Computed values

| Crystal | Space group | Theory | Remark | Energy relative to the C2 order with 50% unlike pairs [meV/atom] |
|---|---|---|---|---|
| monoclinic B2Cu2SSe3 | Pc | M06-SX | doubtful: it includes the strain energy of another functional's geometry | 3.525 |